{"formula": "bare Rh(111)", "case": "band of the antisymmetric deformation of CH3 bonded to O (2 modes per cell) at the reacting site before the step OMe* → O* + CH3* (earlier: OMe is adsorbed alone), 1.0 nm² cell", "xc": "rev-vdW-DF2", "remark": "such values missed their lab check in r2SCAN+rVV10", "harmonic wavenumber (intensity-weighted mean) [cm-1]": 1419}
{"formula": "luzonite Ga3AlAs4", "sg": "P-43m", "case": "B on Ga's site, an ordered alloy, with the pure elements as reservoirs", "xc": "rev-vdW-DF2 with HSE06 band edges", "remark": "not checked against measurements", "formation energy with Fermi level in mid gap [eV]": 1.36, "most stable charge with Fermi level in mid gap [e]": 0.00}
{"formula": "monoclinic gallium sesquioxide", "case": "Ti_{Ga}-Si_{Ga} associate, charge +1, spin 1/2, on the Ga site with 4 O at a mean 1.84 Å and the Ga site with 6 O at a mean 2.00 Å, about Cs symmetry, nucleus: Ti with 6 O at 1.96 to 2.14 Å, part of the defect and with the most spin", "xc": "HSE06", "remark": "transition-metal guests' couplings missed their lab check; much of the isotropic part may be the PAW potential's error; the orbital term is left out, and may be large", "isotropic ⁴⁷Ti hyperfine coupling a [MHz]": 39.4}
{"formula": "gas-phase protolysis SiH(N(CH3)2)3 + PH3 → CH3N(CH3)SiH(PH2)N(CH3)CH3 + HN(CH3)2", "xc": "ωB97X-D3(BJ)", "Si-N distance (reacting bond in the first reactant) [Å]": 1.72, "Si-N Mayer bond order (reacting bond in the first reactant)": 1.14, "Hirshfeld charge on the Si in the first reactant [e]": 0.41, "H-P distance (reacting bond in the second reactant) [Å]": 1.42, "H-P Mayer bond order (reacting bond in the second reactant)": 0.98}
{"formula": "the aqueous cleavage of the Si-Ge bond of Si(GeH3)(OH)2-GeH3 (a cluster model of SiGe) by HF", "case": "2 further explicit waters, etchant at 1 mol/L, associative path", "xc": "ωB97M-V/C-PCM//B3LYP-D4", "remark": "this method missed its lab check; in ωB97M-V/SMD it lies below a neighboring minimum, so is no barrier from that side", "Gibbs energy of the third transition state relative to the separated reactants (2 H transfers, 25 °C) [kJ/mol]": 55.4}
{"formula": "hafnium zirconate (HfZrO4)", "sg": "Pc, #7", "case": "Sc_{Hf}-Sc_{Hf} associate, polar orthorhombic phase, Hf and Zr in alternate (001) planes, charge -1, spin 1/2, about C1 symmetry, nucleus: Sc with 7 O at 2.11 to 2.31 Å, part of the defect, 2.15 Å from the atom with the most spin", "xc": "HSE06", "remark": "not checked against measurements; this charge is never the stable one; the sign means little, as η is near 1", "quadrupole coupling eQVzz/h of ⁴⁵Sc [MHz]": -8.88, "field-gradient asymmetry η": 0.95}
{"formula": "bixbyite diindium trioxide", "case": "V_{In}-Zn_{In} associate, at In sites with 6 O neighbors (average 2.18 Å) and 6 O neighbors (average 2.19 Å), spin moment 0 μB in the -2 charge state and 1 μB in the -3 charge state, with the -2 charge state in a metastable structure", "xc": "DD-r²SCAN", "remark": "one charge is never the lowest (negative U); a lower electronic state was found; the pair isn't bound at some charges; one vibration describes it poorly; the host also self-traps holes; such barriers missed their lab check, and real ones can be far lower", "classical capture barrier from the configuration-coordinate curves (hole capture at charge -3) [eV]": 0.02}
{"formula": "amorphous GaZnO_x (Ga/Zn = 1/2)", "case": "O atom (bonded to 3 Zn; to 4 Zn without the defect; 3.01 Å from the defect) at an O vacancy (charge +2; the missing O was bonded to 1 Ga and 2 Zn; nearest metals Ga at 1.9 Å, Zn at 2.6 Å, Zn at 3.0 Å, Ga at 3.0 Å and Zn at 3.6 Å)", "xc": "r2SCAN", "remark": "not checked against measurements; a learned potential made the glass; without the cell's charged background, about 0.2 eV higher per unit of positive charge; with the core hole its sign may differ", "initial-state O 1s binding-energy shift (relative to its element's mean in the defect-free film) [eV]": -1.18, "initial-state O 1s binding-energy shift (relative to the same atom without the defect) [eV]": -0.27}
{"formula": "Mo/o-ZrO2/Mo stack in short circuit ((001)-oriented Pca2_1 film, (110)-oriented metal)", "case": "8 cation planes thick, bcc Mo strained to fit the film, abrupt single-domain model, polarization counted from cubic fluorite, with 1/2 O removed for each outermost cation at its top interface, polarized toward the top interface", "xc": "PBEsol on r²SCAN+rVV10 geometries", "remark": "the same calculation in HSE06 missed its lab check", "electron barrier (interface that the polarization points away from) [eV]": 1.16, "electron barrier (interface that the polarization points toward) [eV]": 0.86, "hole barrier (interface that the polarization points away from) [eV]": 2.70, "hole barrier (interface that the polarization points toward) [eV]": 3.00}
{"formula": "monoclinic zirconium(IV) oxide", "case": "Nb_{Zr}-F_{O} associate, charge 0, spin 1, on the O site with 3 Zr at a mean 2.09 Å, about C1 symmetry, nucleus: O with 3 Zr at 2.13 to 2.25 Å and 1 Nb at 2.20 Å, 2.2 Å from the atom with the most spin", "xc": "PBEsol on HSE06 geometries", "isotropic ¹⁷O hyperfine coupling a [MHz]": 0.95, "axial ¹⁷O hyperfine coupling b (A∥ = a + 2b) [MHz]": -2.55, "quadrupole coupling eQVzz/h of ¹⁷O [MHz]": -1.09, "net spin on the atom (in its Voronoi cell) [electrons]": 0.065}
{"formula": "perovskite BaZrO3 supercell of 8 formula units with 2 Zr replaced by In and 1 O removed", "case": "most favourable arrangement found, vanishing stress tensor, Pmm2, pseudocubic setting with a ≤ b ≤ c", "xc": "LDA", "remark": "not checked against measurements", "lattice constant a [Å]": 4.134, "lattice constant b [Å]": 4.144, "lattice constant c [Å]": 4.156, "volume per formula unit [Å³]": 71.20, "mean bond angle at the anions that join octahedra [degrees]": 169.6}
{"formula": "amorphous InGaO_x (In/Ga = 1/5)", "case": "O atom (neighbours Ga at 1.91 Å (which has 4 O), Ga at 2.00 Å (5 O), In at 2.18 Å (5 O), In at 2.33 Å (6 O)), quenched sample no. 5, free of defects, convolved with a 1 eV broadening function, energies calibrated on the observed peak of ZnO", "xc": "LAK with a full core hole on r²SCAN geometries", "remark": "not checked against measurements; a learned potential made the glass", "peak cross-section of the O K-edge absorption (1st of 4 peaks) [Mb]": 1.17, "peak cross-section of the O K-edge absorption (2nd of 4 peaks) [Mb]": 0.91, "peak cross-section of the O K-edge absorption (3rd of 4 peaks) [Mb]": 1.02, "peak cross-section of the O K-edge absorption (4th of 4 peaks) [Mb]": 0.36}
{"formula": "GaN (wurtzite), Be content 4.17% and Sn content 4.17% of cation sites", "case": "zero pressure, single Ga44Be2Sn2N48 SQS realization, uniform (no nucleation or domain walls) switching through the layered hexagonal structure", "xc": "PBEsol", "remark": "not checked against measurements", "switching barrier [meV per formula unit]": 444.9, "energy of the reversed state relative to the start, with the dopants left in place [meV per formula unit]": 0.0, "spontaneous polarization (half the charge switched along c) [μC/cm²]": 133.8}
{"formula": "OH adsorbed on Ir(111) precovered with 1.9 acac per nm²", "case": "1.61 nm² cell, acac: acetylacetonate", "xc": "rev-vdW-DF2", "net Bader charge on the adsorbate [e]": -0.44, "work function change on adsorption [eV]": 0.08, "highest harmonic wavenumber of the adsorbate [cm-1]": 3553}
{"formula": "bare Cu2O(111)", "case": "C atom (in C11H19O2; bonded to H and 2 C) of reacted 2,2,6,6-tetramethyl-3,5-heptanedione (enol) (split into C11H19O2 (on Cu) and H (on O)), coverage 0.81 per nm²", "xc": "r²SCAN+rVV10", "remark": "another termination may be more stable; the surface is metastable, as it has a lower form; includes a rearrangement of the slab; other products may be lower", "bond length C-H [Å]": 1.08, "shortest bond length C-C [Å]": 1.40, "longest bond length C-C [Å]": 1.41, "height above the adsorbate-free surface's top heavy atom [Å]": 2.8}
{"formula": "Co_6 on single-layer MoTe2", "case": "non-reacted adsorption configuration", "xc": "r²SCAN+rVV10", "remark": "this method missed its lab check; an atom lies within the surface; a larger cell may hold a lower, longer shape; rests on an intact structure that is metastable against reacting with the surface; the flat form isn't level", "energy of the heaped or upright form less the flat-lying form [eV]": -0.77}
{"formula": "bare Al(111) surface", "case": "reaction TiCl3* → TiCl2* + Cl* (further dissociation; following TiCl4 → TiCl3* + Cl*; the grafted Ti is bonded to three Al of the surface), 1.10 nm² surface cell", "xc": "r²SCAN+rVV10", "remark": "not checked against measurements; a lower path may exist", "activation barrier (from the start of the path) [eV]": 0.52, "reverse barrier [eV]": 0.02}
{"formula": "reaction AlH(CH3)2* → AlH(CH3)* + CH3* on Al-terminated γ-TiAl(110) precovered with 17.5 Al per nm²", "case": "surface cell area 1.37 nm²", "xc": "harmonic transition-state theory on optB88-vdW//rev-vdW-DF2", "remark": "the same calculation in rev-vdW-DF2 missed its lab check on clean surfaces' barriers; the barrier may be far too high, as the top wasn't joined to the reactant; no saddle, as the path falls straight to the products", "log10 of the backward rate constant in s⁻¹ (300 °C, per site at unit coverages)": 8.5, "log10 of the reaction probability per collision from the gas (300 °C)": 0.0}
{"formula": "wurtzite AlN with Ca on 16.7% of the cation sites and Hf on 16.7% of the cation sites", "case": "(0001) film at -3% biaxial strain, one quasi-random Al32Ca8Hf8N48 cell, lowest unconstrained path found for polarization reversal in 48 formula units", "xc": "r²SCAN+rVV10", "volume per cation site (at the transition state) [Å³]": 23.76, "c/a ratio (at the transition state)": 1.676, "computed band gap (at the transition state) [eV]": 2.4}
{"formula": "a-InGaZnO (In:Ga:Zn = 3:2:1)", "case": "O atom (bonded to 2 In, 1 Ga and 1 Zn; 3.41 Å from the defect) at an O vacancy with one H 2.4 Å away (charge -1; as H on metal; the missing O was bonded to 1 In, 1 Ga and 2 Zn; the metals nearest to the vacant site are In at 1.7 Å, In at 1.9 Å, Ga at 2.5 Å, In at 2.5 Å and In at 3.4 Å)", "xc": "LAK on r²SCAN geometries", "remark": "such values missed their lab check; a learned potential made the glass; it may ionize in a larger cell; metals trap two of the electrons, and in HSE06 such forms are almost never as stable as charge +1", "quadrupole coupling C_Q of ¹⁷O [MHz]": 1.45}
{"formula": "shorted capacitor of monoclinic (P21/c) Hf0.5Zr0.5O2 (001) between RuAl(110) electrodes", "case": "8 cation planes thick, ordered alloy, clamped to the polar phase's lattice, twofold axis a along the polar phase's long axis, CsCl-type RuAl strained to fit the film, abrupt single-domain model, planes counted from an interface, mean of both sides", "xc": "r²SCAN+rVV10", "remark": "not checked against measurements", "density of states at the Fermi level in cation plane 1 [per eV per cation]": 0.072, "density of states at the Fermi level in cation plane 2 [per eV per cation]": 0.0032, "density of states at the Fermi level in cation plane 3 [per eV per cation]": 0.00022, "density of states at the Fermi level in cation plane 4 [per eV per cation]": 9.7e-06}
{"formula": "SiO2 on strained Si0.75Ge0.25(110) lattice-matched in plane to Si", "case": "Si atom (bonded to 3 O at 1.62 to 1.63 Å and 1 Si at 2.55 Å; 1.3 Å from the defect's centre; 5.3 Å into the amorphous SiO2 from the other interface) at an O vacancy (charge 0; 5.5 Å into the amorphous SiO2 from the interface) in a stack", "xc": "HSE06", "remark": "one small model of the interface", "intrinsic-atomic-orbital (IAO) charge of Si (ground state) [e]": 1.43}
{"formula": "amorphous In-Ga-Zn oxide (In:Ga:Zn = 2:1:3)", "case": "Ga atom (bonded to 4 O; 3.95 Å from the defect) at an O vacancy (charge 0; the missing O was bonded to 1 In and 3 Zn; nearest metals In at 1.4 Å, Zn at 1.9 Å, Zn at 2.0 Å, Zn at 2.2 Å and Zn at 3.2 Å)", "xc": "r2SCAN", "remark": "such values missed their lab check; a learned potential made the glass", "quadrupole coupling C_Q of ⁷¹Ga [MHz]": 13.0, "field-gradient asymmetry η": 0.42}
{"formula": "(0001) surface of GaN with an F : top-Ga ratio of 3 : 4", "case": "reaction Ga* + F* + HCOOH(g) → Ga(HCOO)* + HF(g) at a top Ga atom (originally bonded to 3 N and 3 F), 1.40 nm² surface cell", "xc": "rev-vdW-DF2//r²SCAN+rVV10", "remark": "not checked against measurements; the polar slab has an unscreened field", "reaction energy of the ligand's uptake [eV]": -1.18}
{"formula": "reaction Co(CH3CH(CH3)NCHCNCH(CH3)CH3)(iPr-dad)* → Co(iPr-dad)* + CH3CH(CH3)NCHCNCH(CH3)CH3* on Co/Si-terminated CoSi2(110)", "case": "iPr-dad: 1,4-diisopropyl-1,4-diazabutadiene", "xc": "r²SCAN+rVV10//rev-vdW-DF2", "remark": "the same calculation in rev-vdW-DF2 missed its lab check", "activation barrier from the adsorbed reactant [eV]": 0.62}
{"formula": "decomposition of adsorbed Al(C2H5)3 to adsorbed Al(C2H5)2 and C2H5 over Al/Ir-terminated IrAl(110) with 15.6 preadsorbed iridium atoms per square nanometer", "case": "surface cell area 1.02 nm²", "xc": "optB88-vdW//rev-vdW-DF2", "remark": "the same calculation in rev-vdW-DF2 missed its lab check on clean surfaces' barriers; no saddle, as the path falls straight to the products", "energy of the proposed path's top relative to the gas-phase reactant [eV]": -3.20}
{"formula": "elemental ruthenium (Ru)", "sg": "P63/mmc, #194", "case": "ordered alloy formed by replacing 1 out of every 16 Ru atoms with Mo, cell formula Ru15Mo, SG P-6m2, charge 0, tensile axis [0001], other σij = 0", "xc": "r2SCAN", "volume change (at 11% tensile strain) [%]": 6.9, "volume change (at 11.4% tensile strain) [%]": 7.0, "volume change (at 11.8% tensile strain) [%]": 7.2, "volume change (at 12.5% tensile strain) [%]": 7.5}
{"formula": "N vacancy close to the GaN(0001)/HfO2 interface", "case": "6.2 Å deep in GaN from interface 2, the N-polar (000-1) face of GaN in contact with HfO2, 4-fold Ga coordinated", "xc": "HSE06", "remark": "one site in one model; a metastable level; this method missed its lab check", "vertical level above valence band of GaN (charge +2 to +1) [eV]": 1.47, "relaxation energy after the vertical transition (charge +2 to +1) [eV]": 0.97, "vertical level above valence band of GaN (charge +1 to +2) [eV]": -0.34, "relaxation energy after the vertical transition (charge +1 to +2) [eV]": 0.85, "mass-weighted displacement ΔQ between the charge states (+2/+1) [amu^½ Å]": 3.7}
{"formula": "4H-carborundum", "case": "B_{C}-Al_{Si} associate, 4H polytype, charge +1, spin 1/2, on the hexagonal site of Si and the quasi-cubic site of C, about Cs symmetry, nucleus: C with 4 Si at 1.87 to 1.90 Å, 3.13 Å from the atom with the most spin, mean of 2 alike", "xc": "HSE06", "remark": "this charge is never the stable one; probably depends on the cell's size", "isotropic ¹³C hyperfine coupling a [MHz]": 5.36, "axial ¹³C hyperfine coupling b (A∥ = a + 2b) [MHz]": 7.32, "net spin on the atom (in its Voronoi cell) [electrons]": 0.065, "net s spin on the atom (in its PAW sphere) [electrons]": 0.002, "net p spin on the atom (in its PAW sphere) [electrons]": 0.040}
{"formula": "interstitial O near the Si4O5N2/Si(001) interface", "case": "0.1 Å from interface 1 in a-Si4O5N2, bonded to 2 Si for q = 0 and to 2 Si for q = -2", "xc": "HSE06", "remark": "one site in one model; one charge is only metastable; its rebonding leaves an atom further out short of a bond; this method missed its lab check", "transition level above valence band of Si (0/-1) [eV]": 3.94, "transition level below conduction band of Si (0/-1) [eV]": -2.81, "transition level above valence band of amorphous Si4O5N2 (0/-1) [eV]": 6.43, "transition level below conduction band of amorphous Si4O5N2 (0/-1) [eV]": -0.42, "transition level above valence band of Si (0/-2) [eV]": 2.31, "transition level below conduction band of Si (0/-2) [eV]": -1.19}
{"formula": "substitutional Be on the Ti site in amorphous Ti42Si8N50", "case": "mean across local environments, one per site", "xc": "PBEsol on r²SCAN geometries", "remark": "not checked against measurements; a learned potential made the glass; only 2 sites gave a value; sites were chosen for an easy hop of the host's atom", "binding energy to a neighbouring Ti vacancy (positive if they attract) [eV]": 0.11, "barrier to hop into a neighbouring Ti vacancy [eV]": 0.43}
{"formula": "Ca-substituted wurtzite ZnS (4.17% cation-site substitution)", "case": "zero pressure, single Zn46Ca2S48 SQS realization, uniform (no nucleation or domain walls) switching through the layered hexagonal structure", "xc": "PBEsol", "remark": "the same calculation in r2SCAN+rVV10 missed its lab check; real films switch at far lower fields", "intrinsic coercive field from the path's steepest slope (forward) [MV/cm]": 33.5, "intrinsic coercive field from the path's steepest slope (backward) [MV/cm]": 33.0}